Computed values

Crystal; Case; Theory; Remark; Binding energy (positive if bound) relative to interstitial F 5.2 Å into the amorphous Al2O3 (Fermi level at the VBM of β-Ga2O3) [eV]; Binding energy (positive if bound) relative to interstitial F 5.2 Å into the amorphous Al2O3 (Fermi level at mid-gap of β-Ga2O3) [eV]
O vacancy with added F near the interface of amorphous Al2O3 on β-Ga2O3(-201); distance from interface 1 into the amorphous Al₂O₃: 1.1 Å; DFT-HSE06; "one site in one model; a lower structure may be missing; not checked against measurements"; -1.94; 3.77